TlPuS<sub>2</sub> (P6<sub>3</sub>/mmc, No. 194) was studied in r²SCAN+rVV10, where its energy above hull equals 0.0 meV/atom, its cohesive energy equals 4.57 eV/atom, its density equals 7.90 g/cm³ and its formation energy with spin-orbit coupling equals -1.460 eV/atom.